First-principles data

Calculations on the neutral Hf self-interstitial (Hf_i) in tetragonal ordered Hf0.25Ti0.25Zr0.5O2 (I-42m) (supercell size: 24 atoms, reference: pure elements) with PET-OMAD-S (machine-learned potential) yield an E_form of 2.8 eV.
Calculations on a neutral Se antisite on the As site (Se_As) (6-fold site) in a sheet of As2Se3 (arsenic triselenide) (selenium-rich, 30 atoms/cell) with r2SCAN meta-GGA (remark: doubtful: it includes the strain energy of another functional's geometry) yield an E_form of 1.4 eV.